{"formula": "clean Ru(0001) surface", "case": "reaction Ru(EtCp)2 → C14H17Ru* + H* (by C-H scission; Ru(EtCp)2 = bis(ethylcyclopentadienyl)ruthenium) at a full inhibitor layer of benzenethiol (bound by PhSH → C6H5* + S* + ½ H2; 1.9 per nm²), less one molecule per cell,, 1.57 nm² cell, gas at 10 Pa", "xc": "transition-state theory on rev-vdW-DF2//r2SCAN+rVV10", "remark": "not checked against measurements; an unconfirmed saddle; assumes that the H is carried off; no path to this product was searched; the inhibitors move aside, over an unknown barrier; with estimated vibrations", "lg(r_net / s⁻¹) per site, competing pathways excluded, T = 150 °C": -0.6, "lg(r_net / s⁻¹) per site, competing pathways excluded, T = 250 °C": 1.9, "lg(r_net / s⁻¹) per site, competing pathways excluded, T = 350 °C": 2.1}
{"formula": "amorphous HfO2 with 6.7 F/nm²", "case": "reaction Hf* + 4 F* + CO(g) → Hf vacancy + HfF4(CO)(g) at a top Hf atom (originally bonded to 5 F and 1 O), 1.19 nm² cell", "xc": "RPBE//r2SCAN+rVV10", "remark": "not checked against measurements; one patch of a glass that a learned potential made; the surface is metastable, as it has a lower form", "overall ΔE per removed atom [eV]": 1.40}
{"formula": "SiClF2/δ-Ni2Si(100) (Ni-terminated, axes b < a < c)", "xc": "rev-vdW-DF2", "net QTAIM charge on the adsorbate [e]": -0.13, "ΔΦ (after minus before adsorption) at one adsorbate per 1.05 nm² [eV]": 0.74, "highest harmonic vibrational frequency of the adsorbate [cm-1]": 859}
{"formula": "clean W(110) surface", "case": "reaction Hf(NEtMe)4 → Hf(NEtMe)3* + NEtMe* (Hf(NEtMe)4 = tetrakis(ethylmethylamido)hafnium) at a full inhibitor layer of butylphosphonic acid (bound by BuPO3H2 → PC4H10O3* + ½ H2; 5.4 per nm²), less one molecule per cell,, 1.48 nm² cell, gas at 10 Pa", "xc": "transition-state theory on optB88-vdW//r2SCAN+rVV10", "remark": "not checked against measurements; a surface atom is drawn up, over an unknown barrier; from a constrained structure, not a true saddle; its electronic state is in doubt; the inhibitors move aside, over an unknown barrier; the reference layer relaxed to a lower form; with estimated vibrations", "lg(k/s⁻¹) for the reaction starting from the adsorbed state, 250 °C": -101.9}